First-principles data

Calculations on In₄GaAs₃Sb₂ (space group R3m, No. 160) (external pressure of 3 GPa) with PET-OMat-S (machine-learned potential) yield a V/N of 29 Å3/atom. Calculations on LaZn₂Ga₃ (space group P6/mmm, No. 191) with r2SCAN yield a mass density of 7.014 g/cc, a mean nearest-neighbour distance of 2.731 Å, an a-axis length of 5.630 Å, a c lattice constant of 4.130 Å and a mean bond length between the Zn site and its 6 nearest neighbours of 2.628 Å.